Simulation summary

formula & space group & case & functional & remark & result \\
\hline
K₃Na₃Cd₃Sn₂PbS₁₂ & C2 & - & r2SCAN meta-GGA & - & harmonic mean of the directional hole effective masses 0.975 m_0; median optical transition energy E_med 6.058 eV; mixing enthalpy with respect to I4̄ KNaCdSnS₄ and I4̄ KNaCdPbS₄ 0.321 meV/atom \\
Nb₂Co₂GaSb & I4̄2d & - & DFT (PBEsol) & - & harmonic mean of the directional hole effective masses 0.503 m_0 \\
ScBiSb2S6 & Cm & - & EV93 & - & harmonic mean of the directional hole effective masses 0.476 m_0 \\
ordered Rb₀.₅K₀.₅CaSb & P4mm & - & r2SCAN meta-GGA & - & harmonic mean of the directional hole effective masses 2.737 m_0 \\
HfSnGeSiO₈ & Imm2 & - & LAK & - & harmonic mean of the directional hole effective masses 1.652 m_0 \\
LiZn₂GaSe₄ & I4̄2m & - & TASK & - & harmonic mean of the directional hole effective masses 0.495 m_0 \\
Tl2HfSe3 & P21/m & - & r2SCAN+rVV10 & - & harmonic mean of the directional hole effective masses 0.303 m_0 \\
SiSbSe₃ & R3̄ & sheet, 2 layers thick & r2SCAN+D3(BJ)-ATM+SOC & - & harmonic mean of the directional hole effective masses 0.856 m_0 \\
CrGe₂F₆ & P1̄ & - & rVV10 & doubtful & harmonic mean of the directional hole effective masses 5.308 m_0 \\
Mg6SSe5 & P31m & - & HLE17 & - & harmonic mean of the directional hole effective masses 0.790 m_0 \\
Cs₃BiTe₃ & R3m & - & r2SCAN meta-GGA & - & harmonic mean of the directional hole effective masses 1.380 m_0 \\
ordered In₀.₈₇₅Ga₀.₁₂₅Se & Cm & sheet, 1 ML & r2SCAN+D3(BJ)-ATM & - & harmonic mean of the directional hole effective masses 3.976 m_0 \\
Cs₂AlH₃F₂ & Amm2 & - & DFT (PBEsol) & doubtful & harmonic mean of the directional hole effective masses 2.784 m_0 \\
PbGeI₄ & C2/m & - & DFT-LDA & doubtful & harmonic mean of the directional hole effective masses 1.211 m_0 \\
FrAsH & C2/m & - & OFR2 & - & harmonic mean of the directional hole effective masses 0.642 m_0 \\
RbKMg2BiSb & Imm2 & - & r2SCAN+rVV10 & doubtful & harmonic mean of the directional hole effective masses 0.490 m_0 \\